Within r2SCAN+rVV10, the reaction AlCl3 → AlCl2* + Cl* (dissociative adsorption) on bare Pt(111) (1.07 nm² cell) (remark: its electronic state is in doubt) is found to have a Bader net atomic charge on the reacting Al atom, transition state of 2.36 e and a Bader net atomic charge on the reacting Cl atom, transition state of -0.41 e.
Within r2SCAN+rVV10, the reaction Mg (adatom) + Al (top layer) → Mg (top layer) + Al (adatom) (an adatom's exchange into the top layer) on clean AlAs(110) surface (periodic surface cell, 1.36 nm²) is found to have a Bader net atomic charge on the reacting Al atom, transition state of 0.63 e and a Bader net atomic charge on the reacting Mg atom, transition state of 1.56 e.